rev-vdW-DF2//r²SCAN+rVV10 gives the ligand transfer O* + CCl4 → O-CCl3* + Cl*, which hands Cl to a top Mo atom (originally bonded to 6 O) on bare α-MoO3(010) (1.29 nm² cell) (remark: not checked against measurements; the slab may be too thin) an adsorption energy E_ads prior to reaction, with negative values for exothermic adsorption of -0.22 eV and a reaction energy referenced to the separated reactants of 0.49 eV.
ωB97M-V//ωB97X-D3(BJ) predicts that gaseous Ru(CO)2(OH2) (name: aquadicarbonylruthenium) (remark: not checked against measurements) has an AEA of 0.64 eV.
CCSD(T)//ωB97X-D3(BJ) predicts that the gas-phase reaction of AlF3 with CH3CH(CH3)OH to form Al(CH3CH(CH3)O)F2 by proton transfer and HF elimination has a ΔH_rxn at 298 K of 40.6 kJ mol⁻¹.
r²SCAN ΔSCF on r²SCAN+rVV10 geometries predicts that an N atom (bonded to 2 C, and to Ru of the surface) of intact adsorbed imidazole on adsorbate-free Ru(0001) (0.99 nm⁻² coverage) (remark: not checked against measurements) has a core-level N 1s binding-energy shift (relative to N bonded to 2 C in gaseous imidazole, after adding the adsorbate-free surface's work function) of -1.18 eV, an initial-state part of the N 1s shift (relative to N bonded to 2 C in gaseous imidazole, after adding the adsorbate-free surface's work function) of 2.35 eV and a final-state (screening) part of the N 1s shift (relative to N bonded to 2 C in gaseous imidazole, after adding the adsorbate-free surface's work function) of -3.53 eV.
r²SCAN+rVV10 predicts that a C atom (in C11H22HfN3; bonded to H and 2 C) of reacted HfCp(NMe2)3 (split into C11H22HfN3 (on Al and Ru) and H (on Ru)) on bare RuAl(110) (coverage 1.00 per nm²) (remark: other products may be lower) has a C–H bond length of 1.08 angstrom, a C–C bond length of 1.41 angstrom and a perpendicular height above the outermost heavy atom of the adsorbate-free substrate of 2.6 angstrom.
PBE0-D3(BJ)//ωB97X-D3(BJ) predicts that the gas-phase ligand exchange Pt(MeCp)(CH3)3 + SiH2Cl2 → PtH(MeCp)(CH3)2 + SiHCl2CH3 (remark: not checked against measurements) has a ΔH_rxn at 298 K of -75.0 kJ mol⁻¹.
DFT-r2SCAN predicts that Pd on Si's site in diamond cubic Si (space group Fd-3m) (in its lowest form at each charge) has a relaxation volume (charge state +1, electron reservoir at the VBM) of -1.0 Å³, a relaxation volume of the defect with charge +1, electron chemical potential at the CBM of -3.8 Å³, a minimum dE_f/dε over defect orientations for biaxial tensile strain in the (001) plane, q = +1, EF at the VBM of -34 meV/%, an upper bound over defect orientations of the formation energy change per unit tensile biaxial strain in the (001) plane, charge +1, Fermi level at VBM of 28 meV/%, a strain sensitivity of the defect formation energy under [110] uniaxial tensile stress, signed minimum over orientations (q = +1, Fermi level at VBM) of -64 meV/% and a formation energy change per unit tensile strain under [110] uniaxial stress, highest value over orientations, q = +1, EF at the valence band maximum of 32 meV/%.
HSE06 on r²SCAN geometries predicts that an O atom (bonded to 3 In and 1 Zn at 1.94 to 2.29 Å) in amorphous mixed oxide of indium, gallium and zinc in the atomic proportions 5:1:6 (defect-free quenched configuration #1) (remark: such values missed their lab check; a learned potential made the glass) has a ¹⁷O quadrupole coupling C_Q (eQV_zz/h) of 2.05 MHz.
r²SCAN on HSE06 geometries predicts that F on O's site next to interstitial F in monoclinic HfO2 (space group P21/c) (charge +1, spin 1/2, on the O site with 3 Hf at a mean 2.08 Å, about C1 symmetry, nucleus: F with 1 O at 2.13 Å, 3 Hf at 2.22 to 2.47 Å and 1 F at 2.29 Å, part of the defect, 2.13 Å from the atom with the most spin) (remark: a lower, rearranged state exists; in a test radical the isotropic part was over 25% off the all-electron value) has an isotropic ¹⁹F hyperfine coupling constant of 326 MHz and an anisotropic ¹⁹F hyperfine constant b (A∥ = a + 2b) of 158 MHz.
DFT-PBEsol gives Ti at the fcc Rh Σ7 (321)[-111] symmetric tilt GB (0.81 nm² per solute atom) (remark: only its sign in r2SCAN was checked against measurements) a Rice-Wang embrittlement energy per solute atom, signed negative for embrittlers and positive for cohesion enhancers, solute at its lowest-energy site on either fracture surface of -0.26 eV.
DFT-r2SCAN predicts that TaN (space group P-6m2) (WC-type structure, in compression along [0001], other stresses relaxed) has a transverse strain along [2-1-10] at 0.8% compressive strain of 0.1 %, a transverse strain along [2-1-10] at 2% compressive strain of 0.3 %, a transverse strain along [2-1-10] at 4% compressive strain of 0.8 %, a transverse strain along [2-1-10] at 6% compressive strain of 1.2 %, a transverse strain along [2-1-10] at 8% compressive strain of 1.6 % and a transverse strain along [2-1-10] at 10% compressive strain of 2.1 %.
r²SCAN-D4//ωB97X-D3(BJ) gives the gas-phase ion-pair formation e⁻ + SeI4 → SeI3⁺ + I⁻ + e⁻ (remark: not checked against measurements) a thermochemical threshold at 0 K of 5.35 eV.
r²SCAN+rVV10 predicts that the reaction O-H* + AlHMe2 → O-AlMe2* + H2 (AlHMe2 = hydridodimethylaluminium) on methylated amorphous SiO2 (a model of SiOCH), with 2.8 Si-CH3 and 1.4 OH per nm² (1.45 nm² cell) (remark: not checked against measurements; one patch of a glass that a learned potential made; the slab may have a lower form) has a ΔEr for forming the adsorbed products from the non-interacting reactants of -2.00 eV, a reaction energy including product desorption, relative to the separated reactants of -1.90 eV and a ΔE_des (gaseous product) of 0.10 eV.
DFT-HSE06 gives hydrogen interstitial close to the amorphous Al2O3/amorphous In3GaZn2O8 interface (within amorphous Al2O3, 0.2 Å off interface 2, attached to 1 O in charge state q = +1, to 1 Ga in charge state q = -1) (remark: one site in one model; shallow levels aren't counted; its depth differs with its charge) an equilibrium charge state over the entire bandgap of amorphous In3GaZn2O8 of 1 e.
PBE0-D3(BJ) predicts that the gas-phase reaction CoCp(CO)(py) → CoCp(py) + CO (py: pyridine) (remark: this method missed its lab check; a ground state's spin is unsure) has a bond dissociation enthalpy (BDE) at 298 K of 118.1 kJ mol⁻¹ and an entropy of reaction at 298 K and 1 bar of 138 J/(mol K).
transition-state theory with Eckart tunneling on PBE0-D3(BJ)//ωB97X-D3(BJ) gives the gas-phase protolysis Ir(C2H4)2Cp + HI → Ir(C2H4)2I + CpH (remark: the same calculation in ωB97M-V missed its lab check on rates) a log₁₀ of the rate coefficient in cm³ molecule⁻¹ s⁻¹ at 100 °C in the high-pressure limit of -27.0, a log₁₀ of the rate coefficient in cm³ molecule⁻¹ s⁻¹ at 200 °C in the high-pressure limit of -24.3, a log₁₀ of the rate coefficient in cm³ molecule⁻¹ s⁻¹ at 300 °C in the high-pressure limit of -22.5 and a log₁₀ of the rate coefficient in cm³ molecule⁻¹ s⁻¹ at 400 °C in the high-pressure limit of -21.2.